DFT results

transition-state theory on r2SCAN+rVV10 predicts that the reaction O-[C3H9Si]* + MoOF4 → O-MoOF3* + [C3H9Si]F at a full inhibitor layer of (dimethylamino)trimethylsilane (bound by SiMe3(NMe2) + H* → SiC3H9* + C2H7N; 2.8 per nm²) on amorphous SiO2 surface bearing 4.1 OH groups per nm² (A = 1.45 nm², P = 10 Pa) (remark: not checked against measurements; one patch of a glass that a learned potential made; the separated products may be too high; the slab has a lower form; with estimated vibrations) has an Arrhenius activation energy for desorption of the gaseous product at 400 °C of 0.84 eV, a log10(ν_des / s⁻¹) of the gaseous product at 400 °C of 19.0 and a log10 of the desorption rate constant of the gaseous product in s⁻¹ at 400 °C of 12.7.
transition-state theory on rev-vdW-DF2//r2SCAN+rVV10 gives the reaction Ru(tmm)(CO)3 → Ru(tmm)(CO)2* + CO (Ru(tmm)(CO)3 = tricarbonyl(trimethylenemethane)ruthenium) at a full inhibitor layer of acetic acid (bound by AcOH + OH* → C2H3O2* + H2O; 3.4 per nm²) on amorphous WO3 with 4.1 OH per nm² (a model of tungsten's native oxide) (1.46 nm² cell, gas at 10 Pa) (remark: not checked against measurements; one patch of a glass that a learned potential made; with estimated vibrations) an Arrhenius activation energy for desorption of the gaseous product at 250 °C of 0.25 eV and a log10 of the desorption rate constant of the gaseous product in s⁻¹ at 250 °C of 11.6.
transition-state theory on ωB97M-V//r2SCAN+rVV10 predicts that the reaction [C5H7O2]* + Mo(MeCp)(CO)2(NO) → [C5H7O2]Mo(MeCp)(CO)(NO)* + CO (Mo(MeCp)(CO)2(NO) = dicarbonyl(methylcyclopentadienyl)(nitrosyl)molybdenum) at a full inhibitor layer of acetylacetone (enol) (bound by Hacac + NH2* → C5H7O2* + NH3; 3.4 per nm²), less one molecule per cell, on non-crystalline Si3N4 with 4.3 surface NH2 and 4.3 surface NH per square nanometer (A = 1.16 nm², P = 10 Pa) (remark: not checked against measurements; its edge-sharing tetrahedra may be unusually reactive; one patch of a glass that a learned potential made; the slab has a lower form; with estimated vibrations) has an Arrhenius activation energy for desorption of the gaseous product at 250 °C of 0.21 eV and a log10 of the desorption rate constant of the gaseous product in s⁻¹ at 250 °C of 11.8.
transition-state theory on optB88-vdW//r2SCAN+rVV10 gives the reaction O-H* + HfCp2Cl2 → O-Hf(C5H5)2Cl* + HCl (HfCp2Cl2 = dichlorobis(cyclopentadienyl)hafnium) on amorphous TiO2 with 4.1 OH per nm² (1.46 nm² cell, gas at 10 Pa) (remark: not checked against measurements; one patch of a glass that a learned potential made) an Arrhenius activation energy for desorption of the gaseous product at 250 °C of 0.59 eV and a log10 of the desorption rate constant of the gaseous product in s⁻¹ at 250 °C of 9.5.
transition-state theory on r2SCAN+rVV10 gives the reaction O-H* + SiMe3(NMe2) → O-SiMe3* + HNMe2 (SiMe3(NMe2) = (dimethylamino)trimethylsilane) on amorphous Ta2O5 surface bearing 4.7 OH groups per nm² (A = 1.27 nm², P = 10 Pa) (remark: not checked against measurements; one patch of a glass that a learned potential made; the slab has a lower form; with estimated vibrations) an Arrhenius activation energy for desorption of the gaseous product at 250 °C of 0.33 eV, a log10(ν_des / s⁻¹) of the gaseous product at 250 °C of 15.1 and a log10 of the desorption rate constant of the gaseous product in s⁻¹ at 250 °C of 12.0.
transition-state theory on optB88-vdW//r2SCAN+rVV10 predicts that the reaction OH* + HexSH → C6H13S* + H2O (HexSH = hexanethiol) on amorphous HfO2 surface bearing 6.7 OH groups per nm² (A = 1.19 nm², P = 10 Pa) (remark: not checked against measurements; one patch of a glass that a learned potential made) has an Arrhenius activation energy for desorption of the gaseous product at 250 °C of 0.71 eV and a log10 of the desorption rate constant of the gaseous product in s⁻¹ at 250 °C of 9.5.
transition-state theory on r2SCAN+rVV10 gives the reaction C6H15O3Si* + H2 → Si(nPr)(OMe)3 + H* at a full inhibitor layer of trimethoxy(propyl)silane (bound by Si(nPr)(OMe)3 → SiC6H15O3* + ½ H2; 1.9 per nm²) on bare ruthenium(0001) (A = 1.57 nm², P = 10 Pa) (remark: this method missed its lab check on layers' densities and losses; the reference surface relaxed to a lower form) an Arrhenius activation energy for desorption of the gaseous product at 250 °C of 1.22 eV, a log10(ν_des / s⁻¹) of the gaseous product at 250 °C of 19.8 and a log10 of the desorption rate constant of the gaseous product in s⁻¹ at 250 °C of 8.1.
transition-state theory on r2SCAN+rVV10 predicts that the reaction Cl* + aniline → NHPh* + HCl on Si(100)-(2×1), with one Cl on each dimer atom (1.18 nm² cell, gas at 10 Pa) (remark: not checked against measurements) has an Arrhenius activation energy for desorption of the gaseous product at 250 °C of 0.15 eV, a log10(ν_des / s⁻¹) of the gaseous product at 250 °C of 13.5 and a log10 of the desorption rate constant of the gaseous product in s⁻¹ at 250 °C of 12.0.
transition-state theory on HSE06-D3(BJ)//r2SCAN+rVV10 predicts that the reaction [C2H3O2]* + Mo(cht)(CO)3 → [C2H3O2]Mo(cht)(CO)2* + CO (Mo(cht)(CO)3 = tricarbonyl(cycloheptatriene)molybdenum) at a full inhibitor layer of acetic acid (bound by AcOH + OH* → C2H3O2* + H2O; 5.4 per nm²) on amorphous Al2O3 surface bearing 7.2 OH groups per nm² (A = 1.11 nm², P = 10 Pa) (remark: not checked against measurements; one patch of a glass that a learned potential made; the reference layer relaxed to a lower form; the slab has a lower form; with estimated vibrations) has an Arrhenius activation energy for desorption of the gaseous product at 250 °C of 0.23 eV and a log10 of the desorption rate constant of the gaseous product in s⁻¹ at 250 °C of 12.1.
transition-state theory on ωB97M-V//r2SCAN+rVV10 predicts that the reaction [C4H10O3P]H* + MoO2Cl2 → [C4H10O3P]MoO2Cl* + HCl at a full inhibitor layer of butylphosphonic acid (bound by BuPO3H2 + OH* → PC4H10O3* + H2O; 4.5 per nm²) on hydroxylated monoclinic ZrO2(-111) with 4.5 bridging OH nm⁻² (A = 1.33 nm², P = 10 Pa) (remark: not checked against measurements; a chelated product may be lower; the reference layer relaxed to a lower form; the separated products may be too high; with estimated vibrations) has an Arrhenius activation energy for desorption of the gaseous product at 400 °C of 0.51 eV and a log10 of the desorption rate constant of the gaseous product in s⁻¹ at 400 °C of 11.2.
transition-state theory on r2SCAN+rVV10 gives the reaction C4H9S* + H2O → BuSH + OH* at a full inhibitor layer of butanethiol (bound by BuSH → C4H9S* + ½ H2; 6.1 per nm²) on bare cobalt(0001) (A = 1.47 nm², P = 10 Pa) (remark: this method missed its lab check on layers' densities and losses) an Arrhenius activation energy for desorption of the gaseous product at 250 °C of 0.87 eV, a log10(ν_des / s⁻¹) of the gaseous product at 250 °C of 18.6 and a log10 of the desorption rate constant of the gaseous product in s⁻¹ at 250 °C of 10.3.
transition-state theory on optB88-vdW//r2SCAN+rVV10 predicts that the reaction Ru(chd)(CO)3 → Ru(chd)(CO)2* + CO (Ru(chd)(CO)3 = tricarbonyl(1,3-cyclohexadiene)ruthenium) on AlN(0001), with NH2 on three in four of the top Al atoms and NH3 on the rest (1.00 nm² cell, gas at 10 Pa) (remark: not checked against measurements; the polar slab has an unscreened field) has an Arrhenius activation energy for desorption of the gaseous product at 250 °C of 0.16 eV and a log10 of the desorption rate constant of the gaseous product in s⁻¹ at 250 °C of 12.6.
transition-state theory on HSE06-D3(BJ)//r2SCAN+rVV10 predicts that the reaction O-H* + MoOCl4 → O-MoOCl3* + HCl on OH-passivated 4H-SiC(0001) (one Si–OH bond per topmost Si) (A = 0.98 nm², P = 10 Pa) (remark: not checked against measurements; on the hexagonally stacked one of this polytype's two terraces) has an Arrhenius activation energy for desorption of the gaseous product at 250 °C of 0.20 eV and a log10 of the desorption rate constant of the gaseous product in s⁻¹ at 250 °C of 12.8.
transition-state theory on r2SCAN+rVV10 predicts that the reaction O-H* + Hf(NEtMe)4 → O-Hf(NEtMe)3* + HNEtMe (Hf(NEtMe)4 = tetrakis(ethylmethylamido)hafnium) on wurtzite CoO(0001) with 5.7 bridging OH per nm² (a model of cobalt's native oxide) (1.40 nm² cell, gas at 10 Pa) (remark: not checked against measurements) has an Arrhenius activation energy for desorption of the gaseous product at 250 °C of 0.60 eV, a log10(ν_des / s⁻¹) of the gaseous product at 250 °C of 18.8 and a log10 of the desorption rate constant of the gaseous product in s⁻¹ at 250 °C of 13.0.
transition-state theory on r2SCAN+rVV10 gives the reaction N-H* + HfCl4 → N-HfCl3* + HCl on θ-TaN(0001), with a full layer of NH in the places of the next N (0.89 nm² cell, gas at 10 Pa) (remark: not checked against measurements; its electronic state is in doubt) an Arrhenius activation energy for desorption of the gaseous product at 250 °C of 0.38 eV, a log10(ν_des / s⁻¹) of the gaseous product at 250 °C of 14.3 and a log10 of the desorption rate constant of the gaseous product in s⁻¹ at 250 °C of 10.7.
transition-state theory on rev-vdW-DF2//r2SCAN+rVV10 gives the reaction O-H* + Ru(acac)2(CO)2 → O-Ru(acac)(CO)2* + Hacac (Ru(acac)2(CO)2 = bis(acetylacetonato)dicarbonylruthenium) on Cu2O(100) surface bearing 5.6 bridging OH groups per nm², representing the native oxide of copper (A = 1.43 nm², P = 10 Pa) (remark: not checked against measurements) an Arrhenius activation energy for desorption of the gaseous product at 250 °C of 1.06 eV and a log10 of the desorption rate constant of the gaseous product in s⁻¹ at 250 °C of 8.4.
transition-state theory on r2SCAN+rVV10 gives the reaction O-H* + Hf(OtBu)4 → O-Hf(OtBu)3* + tBuOH (Hf(OtBu)4 = tetrakis(tert-butoxo)hafnium) on a-MoO3 surface (4.1 OH nm⁻²) representing the native oxide of molybdenum (A = 1.46 nm², P = 10 Pa) (remark: not checked against measurements; a structure isn't fully relaxed; an upper limit; one patch of a glass that a learned potential made; with estimated vibrations) an Arrhenius activation energy for desorption of the gaseous product at 250 °C of 0.58 eV, a log10(ν_des / s⁻¹) of the gaseous product at 250 °C of 13.6 and a log10 of the desorption rate constant of the gaseous product in s⁻¹ at 250 °C of 7.9.
transition-state theory on rev-vdW-DF2//r2SCAN+rVV10 predicts that the reaction [C6H5S]* + HfCp(NMe2)3 → NMe2* + [C6H5S]Hf(C5H5)(NMe2)2 (HfCp(NMe2)3 = (cyclopentadienyl)tris(dimethylamido)hafnium) at a full inhibitor layer of benzenethiol (bound by PhSH → C6H5S* + ½ H2; 5.4 per nm²) on bare copper(111) (A = 1.48 nm², P = 10 Pa) (remark: not checked against measurements; a surface atom is drawn up, over an unknown barrier; with estimated vibrations) has an Arrhenius activation energy for desorption of the gaseous product at 250 °C of 1.55 eV and a log10 of the desorption rate constant of the gaseous product in s⁻¹ at 250 °C of 3.2.
transition-state theory on HSE06-D3(BJ)//r2SCAN+rVV10 gives the reaction [C4H9S]* + HfCl4 → Cl* + [C4H9S]HfCl3 at a full inhibitor layer of butanethiol (bound by BuSH + OH* → C4H9S* + H2O; 5.2 per nm²) on amorphous InGaZnO4 surface bearing 6.9 OH groups per nm² (A = 1.16 nm², P = 10 Pa) (remark: not checked against measurements; in the adsorbed product the ligand only bridges to the surface; one patch of a glass that a learned potential made; the separated products may be too high; the slab has a lower form; with estimated vibrations) an Arrhenius activation energy for desorption of the gaseous product at 250 °C of 1.38 eV and a log10 of the desorption rate constant of the gaseous product in s⁻¹ at 250 °C of 8.1.